formula & method & remark & energy of the substitutional Ni above the most stable state of Ni there [eV] & energy of the Ni interstitial or interstitialcy above the most stable state of Ni there [eV] \\
\hline
GB diffusion of Ni in the Σ5 (310)[001] symmetric tilt GB of fcc Rh & r²SCAN & this method missed its lab check & 0.00 & 0.37 \\